Task: estimate the optB88-vdW result for LiBi (space group P4/mmm).
Answer: Fermi-surface average of vF 13.04 10⁵ m/s

Task: estimate the PBE result for rhombohedral Bi (at 1.5 GPa).
Answer: dilatation ΔV/V -4.499 %

Task: estimate the PET-OMat-S (machine-learned potential) result for Ca2 F6 K1 Rb1 (space group No. 225) (uniaxially strained by +1% along [001]).
Answer: volume per atom 18 Å^3/atom

Task: estimate the revPBE result for Cu1 Ni1 (space group No. 65).
Answer: Fermi-surface average of vF 3.307 10⁵ m/s

Task: estimate the revTPSS result for NaLaTiTaO6 (space group F-43m) (remark: doubtful).
Answer: density of states within about 0.2 eV of the Fermi energy 0.211 states/eV per atom

Q: What does WC give for Cl6 K1 P1 Sn2 (space group No. 123) (at the lattice parameters of RbSn2PCl6)?
A: The density of states within about 0.2 eV of the Fermi energy is 1.381 states/eV per atom.

Q: What does PBEsol give for Ba1 Bi2 Ni2 O1 (space group No. 123) (remark: doubtful)?
A: The density of states within about 0.2 eV of the Fermi energy is 0.675 states/eV per atom.

Q: What does MACE-MPA-0 (machine-learned potential) give for Ce1 O2 S1 Ti1 (space group No. 123)?
A: The volume per atom is 15 Å^3/atom.

Q: What does r2SCAN give for Ag2In3 (space group C2/m)?
A: The volume per atom is 22 Å^3/atom.

Task: estimate the PBE+D2 result for ZrBr (space group R-3m).
Answer: Fermi-surface average of vF 1.942 10⁵ m/s

Q: What does r²SCAN+D3(BJ) give for PbHgSe2 (space group R3m) (remark: doubtful: it includes the strain energy of another functional's geometry)?
A: The formation enthalpy is -0.3 eV atom⁻¹.

Task: estimate the PBEsol result for Cr1 Mo2 N6 Zr3 (space group No. 156) (remark: not the ground state).
Answer: length of lattice vector a 2.969 Å, c-axis length 16.82 Å, calculated density 7.782 g/cc and ⟨dNN⟩ 2.185 Å

Q: What does PBE give for Sr2HfTiO6 (space group P4/mmm)?
A: The volume per atom is 13 Å^3/atom.

When Pd2 Si1 (P-62m) is measured, the formation enthalpy is -240 kJ/mol (298 K).
Q: What does AM05 give for Pd2 Si1 (space group No. 58) (remark: doubtful: it includes the strain energy of another functional's geometry)?
A: The formation enthalpy is -0.5 eV atom⁻¹.

Q: What does r2SCAN give for Ir11 Ni1 (space group No. 187) (remark: doubtful: it includes the strain energy of another functional's geometry)?
A: The formation enthalpy is 0.1 eV atom⁻¹.

Experimentally, BP (phase not stated) at ambient pressure has a static permittivity of 11 (zero frequency).
Task: estimate the r2SCAN result for wurtzite BP (space group No. 186) (at 7.5 GPa).
Answer: total (electronic + ionic) dielectric constant 9

Q: What does PET-MAD-S 1.6 (machine-learned potential) give for NbWAl6 (space group P4/mmm)?
A: The B0 is 135 GPa.

Q: What does PBEsol give for a sheet of Al3 S1 Se1 Te1?
A: The EA is 3.7 eV.

Task: estimate the HSE06@PBE result for gamma-Ge3N4.
Answer: calculated band-gap energy 3.3 eV

Task: estimate the optB88-vdW result for Te8 Ti3 W1 (space group No. 44).
Answer: calculated band-gap energy 0.0 eV

Q: What does LDA give for HfSn2Se6 (space group P-3m1) (on the lattice of HfPt2Se6)?
A: The calculated band-gap energy is 0.0 eV.

Task: estimate the PBE result for CrSi2-type HfSn2 (+2.4% (0001) biaxial strain).
Answer: density of states within about 0.2 eV of the Fermi energy 0.458 states/eV per atom and average in-plane stress (tensile positive) 4.398 GPa

Task: estimate the r2SCAN result for La1 Pb1 Sc1 (space group No. 139).
Answer: B0 57 GPa

Task: estimate the rev-vdW-DF2 result for Mo2 Te8 Ti1 W1 (space group No. 8) (+1.5% (100) biaxial strain).
Answer: longest center-to-vertex distance in the W coordination polyhedron 2.753 Å and strain component in the direction normal to (100) -1.242 %

Task: estimate the GFN1-xTB (tight binding) result for a sheet of Mo3 S8 W1 (+1.6% in-plane biaxial strain).
Answer: total energy per atom referenced to zero strain 5.519 meV atom⁻¹ and average in-plane stress σ2D (+ tensile, − compressive) 1.742 N/m

Task: estimate the RPBE result for Co3NiCu3Zn (space group P-6m2) (at 4 GPa).
Answer: magnetic moment 0.6 μ_B/atom

Q: What does PBE give for GaAl2N3 (space group P3m1) (+3% uniaxial strain along [0001])?
A: The volume per atom is 11 Å^3/atom.

Measurements on LiNbO3 (R3c) find an optical gap of 3.78 eV.
Q: What does GW (G₀W₀@PBE) give for cubic perovskite LiNbO3?
A: The calculated band-gap energy is 2.7 eV.

Task: estimate the PBEsol result for CaZrNi4Ge4 (space group C2/m) (-1% biaxial strain in the (100) plane).
Answer: volume per atom 15 Å^3/atom

Task: estimate the PBE+D3(BJ) result for CrO3 (space group Ama2) (+1.5% uniaxial strain along [001]).
Answer: total energy per atom referenced to zero strain 0.051 meV atom⁻¹ and uniaxial tensile stress (negative in compression) 0.260 GPa

Q: What does rev-vdW-DF2 give for Ge3 Sn1 Te4 (space group No. 6) (under biaxial strain of +3% in the (001) plane, other dimensions fixed)?
A: The calculated Eg^dir is 0.492 eV.

Task: estimate the r²SCAN+rVV10 result for As2 B3 In1 N2 (space group No. 156).
Answer: formation enthalpy 0.6 eV atom⁻¹